Simulation summary

According to ωB97M-V//ωB97X-D3(BJ), the gas-phase dissociative electron attachment e⁻ + AlMe2(NSi2H6) → AlMe2⁻ + NSi2H6 (remark: not checked against measurements) has a thermochemical threshold at 0 K of 4.11 eV.
At the DFT (r2SCAN) level, Hg on Zn's site at the I1 stacking fault on (0001) in zinc oxide ZnO (P6$_{3}$mc, #186) (charge 0) shows a net atomic charge of Hg from Bader analysis, site nearest the fault plane of 0.92 e, a distance between mercury and its closest atom, for Hg on the site nearest the fault plane of 2.227 Å, a Bader charge of Hg far from the fault of 0.92 e, a nearest-neighbor distance of Hg far from the fault of 2.226 Å and a relaxation volume far from the fault of 9.4 Å3.
According to HSE06 + Boltzmann transport with a constant mean free path, intermetallic Zr$_{5}$AlPb$_{3}$ (P6$_{3}$/mcm, #193) (r2SCAN structure) (remark: the same calculation in r2SCAN missed its lab check; the mean Hall coefficient's sign depends on the scattering that is assumed; so anisotropic that a polycrystal's value can lie far from the mean) has a 295 K Hall concentration (unsigned, from the mean Hall coefficient) of 3.00 ×10²² cm⁻³ and a Hall mobility per nm of mean free path at 295 K of 0.878 cm² V⁻¹ s⁻¹.
At the HISS level, N on O's site in amorphous InGaZnO4 (cooled at 3 K/ps) (at an O site originally bonded to Ga at 1.84 Å, Ga at 1.86 Å, In at 2.20 Å, Fermi level at the conduction band minimum, against ½N2 and ½O2) (remark: a learned potential made the glass; not checked against measurements, and a related check on crystals missed; a single hole may be bound too weakly; one site in one model) shows a charged-state formation energy (q = 0) of 4.70 eV.